Simulation summary

At the r²SCAN ΔSCF on r²SCAN+rVV10 geometries level, a surface Si atom (bonded to 4 O, and to N of the adsorbate; 1.5 Å below the adsorbate-free surface's top heavy atom) beside intact adsorbed NEt3 on dried amorphous SiO₂ surface with strained, exposed Si and a free OH density of 1.4 nm⁻² (coverage = 0.69/nm2) (remark: its lab check passed, but had no case like this; one small patch, and a learned potential made the glass; the surface is metastable, as it has a lower form) shows a Si 2p3/2 BE (vs. E_vac of the adsorbate-free surface, one-point calibration to experiment) of 109.04 eV, a Si 2p3/2 relative binding energy (substrate line set to zero) of 0.23 eV, an initial-state contribution to the Si 2p3/2 core-level shift relative to the substrate peak of 0.65 eV and a relaxation contribution to the Si 2p3/2 chemical shift with respect to the substrate peak of -0.42 eV.

At the r2SCAN meta-GGA level, antipolar Pbca-ZrO₂ with 6.25% of the host cations replaced by gadolinium and 1.56% of the oxygen sites left vacant to compensate (in-plane lattice fixed to the polar phase's (001) plane at +2% biaxial strain, most stable orientation of this phase, one Zr₃₀Gd₂O₆₃ special quasirandom structure) (remark: not checked against measurements) shows a shortest pseudocubic lattice parameter of 4.991 Å, a pseudocubic lattice parameter b_pc, with a_pc ≤ b_pc ≤ c_pc of 5.201 Å and a longest pseudocubic lattice parameter of 5.398 Å.

At the r²SCAN with HSE06 band edges level, a Ce_Zn center in ZnInGaO₄ [R3m, #160] (optimal growth conditions for doping, Ce at -5.03 eV and Zn at -0.21 eV on a chemical-potential scale where the pure elements are 0) (remark: not checked against measurements) shows a formation energy E_f of the defect with charge +2 for a Fermi level at the top of the valence band of -3.64 eV.

According to r2SCAN meta-GGA, the (1̄11) surface plane of HfO₂ [P2₁/c, #14] (baddeleyite structure, axes a < b < c, β = 100°, 15.7 Å slab, relaxed in the 1×1 cell, cut between atomic planes 0.67 Å apart, with O outermost on both sides, for the O atom 0.44 Å below the outermost atom) has an out-of-plane displacement Δz from the bulk site (positive outward) of -0.07 Å, a lateral displacement relative to the bulk-terminated position of 0.05 Å, a net Bader charge of -1.32 e and a shortest O-Hf interatomic distance of 2.078 Å.

At the ωB97M-V//ωB97X-D3(BJ) level, gaseous MoO2I (name: iododioxomolybdenum) shows a Mo 4d character of the excess-electron orbital in the relaxed anion of 62 %, an O 2p character of the excess-electron orbital in the relaxed anion of 20 %, an I 5p character of the excess-electron orbital in the relaxed anion of 12 %, a fraction of the relaxed anion's excess-electron orbital outside the occupied free-atom shells of 6 % and a root-mean-square orbital radius r_rms of the excess electron (relaxed anion) of 1.7 Å.

According to RPBE//rev-vdW-DF2, the surface reaction N2H4(ads) → 2 NH2(ads) on Ru(0001) with 1.9 preadsorbed Cp ligands per nm² (A = 1.59 nm²) (remark: not checked against measurements) has a ΔE_r (each adsorbed species calculated separately) of -1.83 eV.

At the DFT (PBEsol) level, the band of the antisymmetric deformation of SiH3 bonded to Ge (2 modes per cell) at the reacting site after the step SiH3CH3(g) → SiH3* + CH3* (at neighbouring atoms of two dimers in one row (bare Ge and bare Ge)) on Si(001)-(2×1):H surface (termination intact outside the sites involved) (simulation cell of 2.4 nm²) (remark: not checked against measurements; the product may have lower forms; rough, from few k-points) shows an IR intensity per cell summed over both in-plane directions of 120 km/mol.

At the r2SCAN meta-GGA level, a self-supporting film (orientation (111), thickness 0.73 nm) of Mo [Im3̄m, #229] (thickness: 8 atomic layers, top-side adsorbate: ordered Cl at 5.8 atoms/nm², temperature: 300 K, transport direction: [101̄]) (remark: not checked against measurements) shows a Sharvin conductance per unit width of 5.51 G₀/nm, a ballistic conductance per unit cross-sectional area of 0.586 ×10¹⁵ S/m², a specific ballistic conductance (G/A) divided by its bulk value of 0.509, a conductivity ratio σ/σ_bulk assuming equal, constant relaxation times of 0.145 and a ballistic conductance ratio G/G_clean (same crystallographic direction) of 0.763.

According to B2GP-PLYP-D3(BJ)//ωB97X-D3(BJ), the gas-phase dissociative electron attachment e⁻ + TiMeF3 → TiMeF2 + F⁻ (remark: not checked against measurements) has a thermodynamic threshold energy at 0 K of 2.67 eV.

According to rev-vdW-DF2, an ordered monolayer of the thiol C11H25NS (R-SH → RS* + H*, R = 11-aminoundecyl, H* on a surface anion) on bare α-Al2O3(0001) (2.56 molecules per nm², 1 per cell) (remark: this kind of calculation missed its lab check) has a height of the monolayer's topmost atom above that of the uncoated surface, excluding hydrogen atoms of 8.8 Å.